DFT results

| Compound | Space group | System | Theory | Density of states within about 0.4 eV of the Fermi energy [states/eV per atom] |
|---|---|---|---|---|
| AlB$_2$As$_3$ | P-3m1 | at a pressure of 4.5 GPa | PBE+D3(BJ) | 0.335 |